First-principles data

formula  functional  formation energy [eV per atom]
Nb$_{2}$CAs MAX phase  r²SCAN0  -0.84